We ran DFT (r2SCAN) on the titanium vanadium gold carbide Ti2VAuC in P4/mmm, No. 123 and found that its principal EFG component Vzz at the Au site is 1.17 ×10²¹ V/m², its Au-site field-gradient asymmetry parameter is 0.11, its modulus of the gold nuclear quadrupole coupling e²Qq/h is 15.5 MHz and its frequency of the uppermost Au NQR line is 7.78 MHz.

When calcium scandium germanate garnet (at 300 K) is calculated with DFT (r2SCAN), the phonon thermal conductivity (κph) is 5.4 W/m-K, the lattice thermal conductivity κ_pure of isotopically pure material is 5.5 W/m-K, the lattice thermal conductivity of a polycrystal with 100 nm grains is 3.7 W/m-K, the phonon thermal diffusivity is 2.1 mm²/s, the isochoric volumetric heat capacity is 2.54 MJ/(m³ K) and the heat-capacity-weighted anharmonic linewidth-to-frequency ratio in percent is 1.4.

When TiTaCo2Ir2Zn2 in P-4m2, No. 115 is calculated with DFT (r2SCAN), the Ti-site field-gradient asymmetry parameter is 0.41, the principal EFG component Vzz at the Ta site is -0.38 ×10²¹ V/m² and the Ta-site field-gradient asymmetry parameter is 0.55.

We ran DFT (r2SCAN) on the Sr-Au-Zn-Sn compound Sr2AuZnSn2 in P-6m2, No. 187 and found that its modulus of the gold nuclear quadrupole coupling e²Qq/h is 352 MHz and its frequency of the uppermost Au NQR line is 176 MHz.

When an In atom occupying a Sn lattice site in orthorhombic tin(II) sulfide in Pnma, No. 62 is calculated with hybrid DFT (HSE06), the (1+/0) donor level above the valence band is 0.16 eV, the (1+/0) donor level below the conduction band is 1.02 eV, the (0/1-) acceptor level above the valence band is 0.29 eV and the (0/1-) acceptor level below the conduction band is 0.88 eV.

When the Ca-Ir-Zn-Sn compound CaIrZnSn in Cmc21, No. 36 is calculated with DFT (r2SCAN), the principal EFG component Vzz at the Ir site is 15.0 ×10²¹ V/m² and the Ir-site field-gradient asymmetry parameter is 0.21.

When the copper aluminum selenide CuAl3Se5 in P1, No. 1 is calculated with DFT (r2SCAN), the r.m.s. amplitude of vibration of selenium parallel to the a axis at 298 K is 0.099 Å, the u_rms(Se) along b at 298 K is 0.099 Å and the Se c-axis RMS displacement at 298 K is 0.097 Å.

When hcp gold is calculated with DFT (r2SCAN), the principal EFG component Vzz at the Au site is 1.73 ×10²¹ V/m², the Au-site field-gradient asymmetry parameter is 0.18, the modulus of the gold nuclear quadrupole coupling e²Qq/h is 22.9 MHz and the frequency of the uppermost Au NQR line is 11.5 MHz.